- Co3Sr2O3S2 (Pbam): GAM (remark: not the ground state; doubtful: it includes the strain energy of another functional's geometry) formation energy -0.93 eV/atom
- PtTi3O (Pm-3m): r2SCAN volume 13.6 Å³/atom
- Ge2Cd2STe3 (P4/mmm): SevenNet-0 (machine-learned potential) (remark: without LO-TO splitting) highest zone-center phonon frequency 166 cm-1
- Pd2Ge3 (P63/mmc): r2SCAN (remark: without LO-TO splitting) highest zone-center phonon frequency 219 cm-1
- CuSiS2Se (C2/m), (001) plane strained biaxially by +1.2%: r2SCAN+rVV10 longest distance from Se to its first shell of neighbours 2.431 Å
- CaBa3S4 (Pmma): evGW@r2SCAN theoretical band gap 3.88 eV
- Al5Ag3 (Cm), (001) plane strained biaxially by -1%: PET-MAD-S 1.6 (machine-learned potential) energy relative to the unstrained cell 1.424 meV/atom, mean in-plane stress, positive in tension -1.441 GPa
- Cu6NbTi2 (P6/mmm): r2SCAN density of states within about 0.2 eV of the Fermi level 0.515 states/eV per atom
- AuNiCr2 (P4/mmm), -1.2% uniaxial strain parallel to [110]: HSE06 (remark: doubtful) energy relative to the unstrained cell 0.462 meV/atom, uniaxial stress, positive in tension -0.973 GPa
- Mo2VSiN2 (P4mm): PBEsol volume 11.1 Å³/atom
- Pd4AgAu2 (C2/c): SCAN+rVV10 density of states within about 0.4 eV of the Fermi level 1.022 states/eV per atom
- HgCaRb2F6 (Fm-3m): r2SCAN (remark: doubtful) hole mass (harmonic mean over directions) 1.671 m_e
- V4C2GaSn (P-6m2): PBEsol density of states within about 0.2 eV of the Fermi level 0.619 states/eV per atom, shear modulus (Hill average) 112.1 GPa, Young's modulus (Hill average) 278.7 GPa, elastic constant C11 322.3 GPa, elastic constant C12 100.0 GPa, elastic constant C13 119.7 GPa
- CH4N2Se (P21212), under 2 GPa pressure: N12 (remark: doubtful) hole mass (harmonic mean over directions) 1.071 m_e
- PtAu5 (P2/m): BEEF-vdW theoretical band gap 0.00 eV
- CoTiGe (P-62m): r2SCAN (remark: doubtful: it relaxed to a cell whose proportions differ from the given one's by over 8%) bulk modulus 164 GPa